crystal  symmetry  system  functional  result
La2Pt3As  Fmmm  phosphorus atom occupying an arsenic lattice site (P_As), 1 in 6  GGA-PBEsol  density of states within about 0.4 eV of the Fermi energy 0.494 states/eV per atom
La3Y5S8  R-3m  -  HSEsol  density of states within about 0.4 eV of the Fermi energy 0.417 states/eV per atom
Pt5Cu3  R-3m  -  GGA-PBEsol  density of states within about 0.4 eV of the Fermi energy 0.763 states/eV per atom
Ca3N  P6_3/mcm  -  LDA  density of states within about 0.4 eV of the Fermi energy 0.565 states/eV per atom
Au  Im-3m  Al substituting for Au, 1 in 32  r²SCAN  density of states within about 0.4 eV of the Fermi energy 0.278 states/eV per atom
Nb3Rh7  P-1  neutral N interstitial, 30-atom cell  HSE06  density of states within about 0.4 eV of the Fermi energy 0.478 states/eV per atom
rocksalt NbC  -  platinum atom occupying a niobium lattice site (Pt_Nb), 1 in 27  GGA-PBEsol  density of states within about 0.4 eV of the Fermi energy 0.391 states/eV per atom
Y6Si2PTe3  C2/m  -  vdW-DF3-opt1  density of states within about 0.4 eV of the Fermi energy 0.257 states/eV per atom
Zr6CoIn2  P-62m  magnesium atom occupying an indium lattice site (Mg_In), 16.7% Mg  r²SCAN  density of states within about 0.4 eV of the Fermi energy 1.085 states/eV per atom
TiCo6P4  P-6m2  sulfur atom occupying a phosphorus lattice site (S_P) (6-fold site), 1 in 12  r²SCAN  density of states within about 0.4 eV of the Fermi energy 0.785 states/eV per atom
Mg2ScCu  P4mm  -  r²SCAN  density of states within about 0.4 eV of the Fermi energy 0.541 states/eV per atom
TbFe4Al8  I4/mmm  -  r²SCAN  density of states within about 0.4 eV of the Fermi energy 0.523 states/eV per atom; spin polarisation near the Fermi level -45.85 %; max. atomic spin moment ms 5.827 μ_B
PtAl8  I4/mmm  neutral vacant aluminum site (Va_Al) (next to 11 Al and 1 Pt), 27-atom cell  HSE06  density of states within about 0.4 eV of the Fermi energy 0.349 states/eV per atom
ordered Zr0.25Ti0.75Se2  P2/m  -  LDA  density of states within about 0.4 eV of the Fermi energy 0.358 states/eV per atom
Nb3O2N  P4/mmm  -  SOGGA  density of states within about 0.4 eV of the Fermi energy 0.244 states/eV per atom; excess enthalpy over a mechanical mixture of Pm-3m NbO and Pm-3m NbN -101.8 meV per atom
K3Sb2  C2/c  -  MS0  density of states within about 0.4 eV of the Fermi energy 0.696 states/eV per atom